r²SCAN+U gives CsFe(SO4)2 (space group P-3) a crystallographic density Dx of 3.43 g/cm³ and an energy relative to competing phases of -42 meV/atom. r²SCAN+rVV10 predicts that orthorhombic HgIBr (space group #19) has a bulk modulus B of 11 GPa. HSE06 gives tetragonal AlGaCu₂Se₄ (space group #112) a theoretical minimum direct band gap of 1.64 eV. r²SCAN+rVV10 gives monoclinic FeH(OH)F₂·H₂O (space group #8) a highest magnetic moment on any atom of 3.93 μB, a net magnetization of 0.00 T and a FM stabilisation energy against the most favourable competing order of -111.2 meV per magnetic atom. r²SCAN+rVV10 gives HgPtF6 (space group R-3) a crystallographic density Dx of 7.76 g/cm³, an energy relative to competing phases of -77 meV/atom and a cohesive energy of 3.13 eV per atom. When HgPtF6 (R-3) is measured, the density is 7.55 g/cm³ (LiSbF6 type, powder). r2SCAN predicts that Ca2AlVO6 (space group R-3) has a crystallographic density Dx of 4.11 g/cm³, an energy relative to competing phases of 50 meV/atom and a cohesive energy of 6.06 eV per atom. r2SCAN predicts that orthorhombic Rh₂LaSi (space group #63) has an enthalpy of formation of -1.07 eV per atom. PBE predicts that cubic InZnGd₂ (space group #225) has a bulk modulus B of 54 GPa.